Calculated properties

Within r2SCAN, an O atom (of a hydroxyl; neighbours Zn at 2.08 Å (which has 4 O), In at 2.21 Å (6 O), In at 2.47 Å (6 O); H at 0.976 Å; 0.98 Å from the defect) at an O vacancy holding two H (charge +2; as one H on metal and a hydroxyl; the missing O was bonded to 1 In, 1 Ga and 1 Zn; nearest metals Ga at 1.6 Å, Zn at 2.0 Å, Zn at 3.0 Å, In at 3.0 Å and In at 3.6 Å) in reduced-density amorphous InGaZnO₄ (ρ = 5.24 g cm⁻³) (remark: not checked against measurements; a learned potential made the glass; without the cell's charged background, about 0.2 eV higher per unit of positive charge; with the core hole its sign may differ) is found to have an initial-state ΔBE(O 1s) vs. the O mean in the defect-free film of 1.27 eV and a ΔEB(O 1s, initial state) with respect to the same site in the defect-free cell of 1.53 eV.

A Ga atom (in CH4GaO; bonded to O and C, and to 2 O of the surface) of the adsorbed product of the step O-GaMe2* + H2O → O-GaMe(OH)* + CH4 (earlier: GaMe3 binds at O-H and loses Me as CH4) on α-cristobalite SiO₂(101) slab with single (Q3) silanols at a coverage of 4.9 nm⁻² (adsorbate coverage of 0.61 per nm²) was studied in r²SCAN on r²SCAN+rVV10 geometries (remark: the product may have lower forms), where its Bader charge on Ga in the ground state equals 1.69 e, its atoms-in-molecules (AIM) charge on Ga with the core vacancy present and its charge counted equals 2.06 e and its ΔN_Bader of the adsorbate (core-hole state minus ground state, overestimates charge transfer) equals 0.25.